* Mn2Ru [P63/mmc]: r2SCAN meta-GGA average volume per atom 12.8 Å^3/atom
* Na2Cu5Si4O14 [P-1]: r2SCAN meta-GGA average volume per atom 12.0 Å^3/atom
* Rb2PbSi2O7 [C2/c]: r2SCAN meta-GGA average volume per atom 14.4 Å^3/atom
* YBiPuO2 [I4mm]: r2SCAN meta-GGA average volume per atom 20.5 Å^3/atom
* Ag3AuO2 [R-3m]: r2SCAN meta-GGA average volume per atom 17.8 Å^3/atom
* C26H32N8O6S2 [P-1]: r2SCAN+rVV10 average volume per atom 9.9 Å^3/atom
* Pt2RhGa [Fmmm]: r2SCAN meta-GGA average volume per atom 14.6 Å^3/atom
* Ag4SnTe5 [I4/m]: r2SCAN+rVV10 average volume per atom 25.4 Å^3/atom
* CaFe3Si4O12 [C2]: r2SCAN+U average volume per atom 11.2 Å^3/atom
* CoVI6 [C2/m]: r2SCAN+U+rVV10 average volume per atom 34.1 Å^3/atom
* RbBiOsO6 [P312]: r2SCAN meta-GGA average volume per atom 18.3 Å^3/atom
* Zr2Ru5B2P [P4/mbm]: r2SCAN meta-GGA average volume per atom 12.9 Å^3/atom